First-principles data

* cubic Hf3Sn (Pm-3m): DFT-r2SCAN DOS near E_F (about ±0.2 eV) 0.753 states/eV per atom, ⟨v_F⟩ 3.304 10⁵ m/s
* monoclinic S (P21/c), -3.6% uniaxial strain along [001]: HSE06+D3 (remark: doubtful: the k-points may have missed a band edge, or a crossing of bands) calculated band gap E_g 3.54 eV [lab value: unstrained S (Fddd): band gap = 2.6 eV (300 K)]
* monoclinic C3H6NSb (C2/c), at 2 GPa: rVV10 (remark: without LO-TO splitting) highest optical phonon frequency at Γ 3111 cm⁻¹
* monoclinic Pb3CdSeTe3 (Cm), +1% biaxial strain in the (001) plane: DFT-PBEsol hole effective mass (harmonic mean over directions) 0.195 mₑ, E_strained − E_unstrained 1.489 meV per atom, avg. in-plane stress (+ = tension) 0.800 GPa
* In3GaN4 (Pm-3m): PET-OMAD-S (machine-learned potential) polycrystalline longitudinal sound velocity 6.260 km s⁻¹, aggregate shear-wave velocity V_S 3.608 km s⁻¹, Debye temperature from elastic constants 522.0 K
* tetragonal CuGa4AlTe8 (P-42m), +3% uniaxial strain along [001]: PET-OMat-S (machine-learned potential) volume 31.7 Å^3/atom
* tetragonal ZrRhAl5 (P4/mmm), -1.6% biaxial strain in the (100) plane: DFT-r2SCAN volume 16.4 Å^3/atom
* tetragonal ordered Hg0.6Zn0.4S (I-4m2): DFT-HSE06 calculated band gap E_g 1.25 eV